{"compound": "α-cristobalite SiO2(101) with 2.4 OSiMe3 and 2.4 OH per nm²", "system": "Ta atom (bonded to 5 Cl, and to O of the surface) of intact adsorbed TaCl5, coverage 0.61 per nm²", "method": "r²SCAN ΔSCF on r²SCAN+rVV10 geometries", "remark": "not checked against measurements; one of several forms of this termination; less sure for a transition metal in a compound", "Ta 4f7/2 initial-state shift vs. Ta bound to 5 Cl in TaCl₅(g) [eV]": -0.68}
{"compound": "beta-Si₃N₄", "system": "chromium-on-silicon substitution (Cr_Si), charge -1, spin 3/2, about Cs symmetry, nucleus: Si with 4 N at 1.68 to 1.75 Å, 3.01 Å from the atom with the most spin", "method": "PBEsol on HSE06 geometries", "remark": "the isotropic part lacks core polarization", "²⁹Si Fermi contact term [MHz]": -6.88, "²⁹Si anisotropic hyperfine parameter b (with A∥ = a + 2b) [MHz]": -0.62}
{"compound": "Br⁻ production by DEA to gas-phase SiBr₂I₂ with SiBrI₂ as the neutral fragment", "method": "ωB97M-V//ωB97X-D3(BJ)", "remark": "not checked against measurements", "thermodynamic energy threshold E_thr at 0 K [eV]": 0.40}
{"compound": "HfZrO₄", "space_group": "Pc", "system": "gallium-on-hafnium substitution (Ga_Hf), polar orthorhombic phase, Hf and Zr in alternate (001) planes, charge -2, spin 1/2, about C1 symmetry, nucleus: O with 1 Ga at 1.96 Å, 1 Hf at 2.07 Å and 1 Zr at 2.09 Å, 1.96 Å from the atom with the most spin", "method": "r²SCAN on HSE06 geometries", "remark": "this charge is never the stable one", "atomic spin population (Voronoi partitioning) [electrons]": 0.064}
{"compound": "Pt₂CuIn", "space_group": "P4/mmm", "system": "(111) surface orientation, in-plane transport direction orthogonal to [101̄], no grain boundaries, purely diffuse surface scattering", "method": "r²SCAN + a Boltzmann size-effect model", "remark": "not checked against measurements; its bulk resistivity comes from a calculation that missed its lab check", "resistivity of a 5 nm wide square wire at 295 K [μΩ·cm]": 43.1, "resistivity of a 10 nm wide square wire at 295 K [μΩ·cm]": 25.9, "resistivity of a 20 nm wide square wire at 295 K [μΩ·cm]": 17.0}
{"compound": "one Al atom on a free-standing trigonal-prismatic (1H) MoSe₂ monolayer missing one Se atom from its upper face", "method": "r²SCAN+rVV10", "remark": "this method missed its lab check", "Eb at the lowest-energy site, relative to the free atom (positive = bound) [eV]": 3.17, "transition-state energy relative to the isolated atom, for passage through the sheet [eV]": -0.28, "adsorption energy at the most stable site relative to bulk Al, negative if more stable than the bulk [eV]": 0.56, "ETS for penetration vs. bulk Al [eV]": 3.46, "energy change from an adatom on the pristine sheet to the most stable site [eV]": -1.81, "saddle-point energy for permeation through the sheet, relative to an adatom on the pristine sheet [eV]": 1.09}
{"compound": "amorphous InGaZnO₄", "system": "In atom (with a share of the trapped electrons; neighbours O at 2.06, 2.22, 2.23, 2.29 and 2.53 Å; nearest metal In at 2.82 Å; 2.01 Å from the defect) at an O vacancy (charge 0; the missing O was bonded to 3 In and 1 Ga; nearest metals In at 1.9 Å, In at 2.0 Å, In at 2.5 Å, Ga at 2.5 Å and Ga at 2.9 Å)", "method": "r2SCAN", "remark": "a learned potential made the glass", "defect-induced increase in the s-electron population of the atom's sphere": 0.06}
{"compound": "tetragonal (P42/nmc) Hf0.5Zr0.5O2 with Sc on 12.5% of the cation sites and compensating vacancies on 3.12% of the O sites", "system": "clamped to the polar phase's (111) plane at +2% biaxial strain, in its own lowest orientation, one quasi-random Hf14Zr14Sc4O62 cell", "method": "PBEsol", "remark": "the same calculation in r2SCAN+rVV10 missed its lab check; the tetragonal cell is distorted, and is tetragonal only on average", "mean strain-clamped static permittivity, electronic plus ionic": 32.0, "clamped out-of-plane static dielectric constant, with the fourfold axis tilted about 55° from the normal": 27.2, "smallest principal value of εr^S (static)": 22.8, "intermediate principal value of the clamped static dielectric tensor": 31.7, "highest principal component of the static clamped-strain permittivity": 41.4}
{"compound": "amorphous HfO₂ surface at a coverage of 6.7 OH per nm²", "system": "C atom (in C5HF6O2; bonded to O and 2 C; one of 2 alike) of reacted hexafluoroacetylacetone (enol) (split into C5HF6O2 (on Hf) and H (on O)), areal coverage of 0.84 per square nanometer", "method": "r²SCAN+rVV10", "remark": "one small patch, and a learned potential made the glass; other products may be lower", "C–O bond length [angstrom]": 1.26, "smallest bond length d(C–C) [angstrom]": 1.38, "length of the longest carbon–carbon bond [angstrom]": 1.54, "perpendicular height above the outermost heavy atom of the adsorbate-free substrate [angstrom]": -0.4}
{"compound": "a-InGaO (In:Ga = 3:1)", "system": "O atom (bonded to 4 In at 2.03 to 2.19 Å), quenched structure 2, no defects", "method": "LAK on r²SCAN geometries", "remark": "such values missed their lab check; a learned potential made the glass", "oxygen-17 quadrupolar coupling C_Q [MHz]": 1.81}
{"compound": "pristine Cu(111)", "system": "reaction [C2H3O2]* + Hf(NMe2)4 → NMe2* + [C2H3O2]Hf(NMe2)3* (Hf(NMe2)4 = tetrakis(dimethylamido)hafnium) at a full inhibitor layer of acetic acid (bound by AcOH → C2H3O2* + ½ H2; 6.7 per nm²), less one molecule per cell,, 1.48 nm² slab cell, gas phase at 10 Pa", "method": "transition-state theory on rev-vdW-DF2//r²SCAN+rVV10", "remark": "not checked against measurements; from a constrained structure, not a true saddle; the product can fall back, so it assumes a further step that takes 1 s; the top may be a constrained point on the way into the layer; with estimated vibrations", "log10 of net reaction events per site per second at 150 °C, disregarding competing reactions": -13.3, "log10 of net reaction events per site per second at 250 °C, disregarding competing reactions": -14.3, "log10 of net reaction events per site per second at 350 °C, disregarding competing reactions": -15.0}
{"compound": "anatase-phase TiO₂ with 2 Al substituted for Ti and 1 O atom removed in a cell of 8 formula units", "system": "stress-free P1̄ cell, most stable atomic arrangement found, axes from the ideal anatase unit cell (a ≤ b)", "method": "r²SCAN+rVV10", "remark": "not checked against measurements; the anatase cell is partly reconstructed; a lower form of the anatase cell exists", "a [angstrom]": 3.404, "b lattice parameter [angstrom]": 3.623, "lattice parameter c [angstrom]": 10.292, "formula-unit volume [Å³]": 30.90, "largest deviation of α, β or γ from 90° [deg]": 12.5}
{"compound": "zinc-blende GaSb", "space_group": "F-43m", "system": "Ge on Sb's site, charge -1", "method": "PBEsol", "remark": "the host's gap nearly or wholly closes in this functional", "direction-independent on-site spring constant k of germanium [eV/Å²]": 9.9}
{"compound": "amorphous In-Ga-Zn oxide (In:Ga:Zn = 1:3:6)", "system": "Zn atom (neighbours O at 1.91, 1.94 and 2.08 Å; nearest metal Zn at 3.00 Å; 1.86 Å from the defect) at an O vacancy (charge +1; the missing O was bonded to 1 In, 1 Ga and 2 Zn; nearest metals Zn at 1.8 Å, Zn at 1.9 Å, Ga at 2.3 Å, In at 2.5 Å and Zn at 2.8 Å)", "method": "HSE06 on r²SCAN geometries", "remark": "not checked against measurements; a learned potential made the glass; the isotropic part lacks core polarization; this form is never the stable one in HSE06", "isotropic HFCC of ⁶⁷Zn [MHz]": 245, "⁶⁷Zn hyperfine principal value (smallest in magnitude) [MHz]": 235, "intermediate-magnitude principal value of the ⁶⁷Zn hyperfine tensor [MHz]": 237, "zinc-67 principal hyperfine parameter A of largest magnitude [MHz]": 263}
{"compound": "atomic H adsorbed on Ni/Si-terminated NiSi(111) precovered with 5.2 H per nm²", "system": "lateral cell area: 1.16 nm²", "method": "rev-vdW-DF2", "remark": "the layer rearranges into a higher form than its reference, and a lower one may exist; the search may have missed a lower arrangement of the layer", "d_min(H–Si), adsorbate H to surface Si [angstrom]": 1.51}
{"compound": "Si", "system": "substitutional zinc dopant (Zn_Si), charge -1, spin 1/2, about Cs symmetry, nucleus: Si with 4 Si at 2.36 to 2.37 Å, 3.81 Å from the atom with the most spin, mean of 2 alike", "method": "DD-PBE0 on HSE06 geometries", "remark": "the isotropic part lacks core polarization", "²⁹Si Fermi contact term [MHz]": -14.2, "²⁹Si anisotropic hyperfine parameter b (with A∥ = a + 2b) [MHz]": -4.63}
{"compound": "the gas-phase dissociation CF3OCH3⁻ (in loosely held pieces) → CH3OCF2 + F⁻", "system": "parent molecule: methyl trifluoromethyl ether", "method": "ωB97M-V//ωB97X-D3(BJ)", "remark": "not checked against measurements", "0 K dissociation energy [eV]": 2.64}
{"compound": "SiGe:N (F-43m, N_N = 8.7×10²⁰ cm⁻³, 3.7% of Si sites)", "system": "ordered alloy, periodically repeated neutral dopants, lattice constants fixed at the undoped r2SCAN values, no SOC", "method": "TASK on r²SCAN geometries", "remark": "not checked against measurements", "dopant scattering strength for electrons 0.12 eV from the band edge at scattering vector 1.07 Å⁻¹, as rms matrix element times cell volume [eV Å³]": 32}
{"compound": "an isolated pair of neutral Rb and Rh atoms", "system": "lowest electronic state found, relative to the separate atoms", "method": "scalar-relativistic ωB97M-V", "remark": "not checked against measurements", "V(r = 1.3 Å) [eV]": 45.22, "V(r = 1.4 Å) [eV]": 27.98, "V(r = 1.5 Å) [eV]": 16.89, "V(r = 1.6 Å) [eV]": 9.774, "V(r = 1.8 Å) [eV]": 2.490, "V(r = 2 Å) [eV]": -0.081}
{"compound": "gaseous MoMe6⁺", "system": "doublet, in loosely held pieces, cation of: hexamethylmolybdenum", "method": "ωB97X-D3(BJ)", "Mo partial atomic charge (Hirshfeld) [e]": 0.84, "unpaired spin population on molybdenum from Hirshfeld analysis": 0.88}
{"compound": "gas-phase ion-pair formation e⁻ + SiMeBr2 → SiMeBr⁺ + Br⁻ + e⁻", "method": "ωB97M-V//ωB97X-D3(BJ)", "remark": "not checked against measurements", "thermodynamic energy threshold E_thr at 0 K [eV]": 7.72}
{"compound": "one magnesium atom on an unsupported, defect-free monolayer of InSe", "method": "rev-vdW-DF2 on r²SCAN+rVV10 geometries", "remark": "the same calculation in r2SCAN+rVV10 missed its lab check; may not be converged", "transition-state energy relative to the isolated atom, for passage through the sheet [eV]": 0.81}
{"compound": "the gas-phase protolysis Rh(CH2CHCH2)3 + (CH3)3CNH2 → Rh((CH3)3CNH)(CH2CHCH2)2 + CH3CHCH2", "method": "ωB97M-V//ωB97X-D3(BJ)", "remark": "this method missed its lab check on transition metals' reaction enthalpies", "enthalpy change of the reaction at 298 K [kJ/mol]": 84.2, "ΔGr at 1 bar and 100 °C [kJ/mol]": 79.7, "ΔGr at 1 bar and 200 °C [kJ/mol]": 79.3, "ΔGr at 1 bar and 300 °C [kJ/mol]": 79.1, "ΔGr at 1 bar and 400 °C [kJ/mol]": 79.1}
{"compound": "rs-Al₀.₆₇Sc₀.₃₃N doped with 18.8 cat.% Zn and compensated by V_N on 6.25% of the N sites", "system": "cell and ions relaxed to zero stress, single Al₂₃Sc₁₆Zn₉N₄₅ SQS cell", "method": "PBEsol", "remark": "not checked against measurements", "lattice constant a [angstrom]": 4.264}